Simulation summary

Ba2Br5 (space group Ibam); DFT (r2SCAN) (remark: without LO-TO splitting); ω_max(Γ) 152 cm⁻¹
tetragonal F2LaO2Y (space group P4mm); DFT (PBEsol); cell volume per atom 14 Å^3/atom